First-principles data

formula  space group  system  method  remark  ΔE_sub [eV]
GeSiO4  I-4  Sn substituting for Ge, 1 in 5  GAM  doubtful: it includes the strain energy of another functional's geometry  0.94
LaCu₂Sb₂  Cmme, #67  substitutional arsenic on the antimony site (5-fold site), 1 in 12  HSE06  doubtful: it includes the strain energy of another functional's geometry  -0.24